Simulation summary

Crystal & Symmetry & Functional & Volume [Å³/atom] \\
\hline
SrAg2Se2 & P-3m1 & WC & 24 \\
tetragonal ZrZnCu2Se4 & I-42m, tetragonal & r2SCAN & 23 \\